Computed values

α-cristobalite SiO<sub>2</sub>(101) terminated by 4.9 non-geminal single silanol groups per nm², reaction O-Y(MeCp)2* + O3 → O-Y(MeCp)(MeCpO3)* (oxidant's insertion; following O-H* + Y(MeCp)3 → O-Y(MeCp)2* + MeCpH; the grafted Y is bonded to one O and one OH of the surface), 1.63 nm² supercell | r²SCAN+rVV10 | bond length d_C–O in the reaction product (shorter of two new bonds) 1.45 Å | length of the longer of the two newly formed C–O bonds in the product 1.47 Å
interstitial Mo in amorphous Ta<sub>3</sub>N<sub>5</sub>, averaged over cells with only the lowest-energy site of each counted | r2SCAN meta-GGA (remark: not checked against measurements; a learned potential made the glass; charge or spin leaves the guest in some cells; a charge between them is left out, as it didn't stay on the guest) | (+2/0) defect level above the top of the valence band 1.43 eV
amorphous In-Ga-O with In:Ga = 1:5, Ga atom (bonded to 4 O; 3.59 Å from the defect) at interstitial H (charge -1; as a hydroxyl; nearest metals Ga at 2.5 Å, Ga at 2.5 Å, Ga at 2.6 Å, Ga at 2.6 Å and Ga at 2.9 Å) | r2SCAN meta-GGA (remark: such values missed their lab check; a learned potential made the glass; metals trap two of the electrons, and in HSE06 such forms are almost never as stable as charge +1; includes a lasting rearrangement of the glass) | ⁷¹Ga C_Q -19.6 MHz | quadrupolar asymmetry parameter η<sub>Q</sub> 0.60
AlN (aluminium nitride), Zn<sub>Al</sub>-Ga<sub>Al</sub>, charge state +1, S = 1, approximately Cs symmetry | DD-PBE0 on HSE06 geometries | integrated spin density summed over all Al sites 0.00 electrons | integrated spin density summed over all Ga sites 0.00 electrons | integrated spin density summed over all N sites 1.90 electrons | integrated spin density summed over all Zn sites 0.10 electrons